Simulation summary

Y₂FeC₂ (C2/m), Vac_{C}⁰ defect (next to 1 Fe), 30-atom cell, from the pure elements
functional: HSE06
remark: doubtful: it includes the strain energy of another functional's geometry
E_f: 0.8 eV

ordered Sc₀.₄In₀.₄Ga₀.₂N(100) (C2/m), 18.4 Å film
functional: r2SCAN
theoretical bandgap energy: 0.0 eV

SrSnS₃ (R3̄), Sb_{Sn} defect, 1 in 6
functional: r²SCAN+D3(BJ)
theoretical widest DOS gap near the Fermi level EF: 0.914 eV
theoretical energy gap between occupied and unoccupied states: 0.174 eV

Mg5Rh4Pt (P4/mmm), (110) surface, 6.6 Å film
functional: r2SCAN
avg. NN distance rNN: 2.638 Å
slab thickness d between the centres of the outermost atoms: 4.598 Å
minimum nearest-neighbour distance: 2.590 Å

ordered WVS₂.₅Te₁.₅ (P3m1), Va_{Te}⁰ defect (site 2 of 3), 36-atom cell
functional: PBEsol+DMFT
largest persistent d-electron local moment in the paramagnet: 0.680 Bohr magnetons
instantaneous d-shell moment (maximum over sites): 1.940 Bohr magnetons

Ag₈Al (I4/mmm)
functional: PBEsol
formation energy per atom: 0.0 eV per atom

Co₃Ni₂Cu₂ (R3m)
functional: r2SCAN
average DOS within approximately ±0.4 eV of the Fermi level: 0.801 states/eV per atom
spin polarization around the Fermi energy: -66.00 %
largest on-site spin moment: 1.948 Bohr magnetons

Pt₂CuAl(100) (I4/mmm), 8.0 Å film
functional: r²SCAN+SOC
work function φ: 5.0 eV

wurtzite GaAs (P6₃mc), Sb_{Ga} defect, 1 in 18
functional: PBEsol
remark: doubtful
substitutional energy: 2.1 eV

ordered CdSe₀.₂₅Te₀.₇₅ (Pc), S_{Te} defect (site 2 of 3), 1 in 12
functional: DD-r²SCANH
theoretical widest DOS gap near the Fermi level EF: 1.664 eV
theoretical energy gap between occupied and unoccupied states: 1.664 eV

V₂W (I4/mmm), Va_{V}⁰ defect, 27-atom cell
functional: r2SCAN
average outward relaxation of the first-neighbor shell around the defect: -0.083 Å
largest host-atom relaxation distance: 0.086 Å

ordered AlP₀.₂₅As₀.₅Sb₀.₂₅ (Amm2), P_{Al}⁰ defect (next to 2 As and 2 P), 32-atom cell, from the pure elements
functional: r2SCAN
E_f: 3.2 eV

La₄GeAsS₂ (P2/m), Ge_{S}⁰ defect (site 1 of 2), 32-atom cell
functional: PBEsol
average DOS within approximately ±0.4 eV of the Fermi level: 0.335 states/eV per atom

Sc₆Ag₅Bi (C2/m)
functional: HSE06
average DOS within approximately ±0.4 eV of the Fermi level: 0.577 states/eV per atom

MoO₃-II, Ag_{Mo} defect, 1 in 8
functional: optB86b-vdW
theoretical energy gap between occupied and unoccupied states: 0.000 eV

RbBe4As3 (P4/mmm), neutral As vacancy (4-fold site), 32-atom cell, from the pure elements
functional: MACE-MPA-0 (machine-learned potential)
E_f: 2.8 eV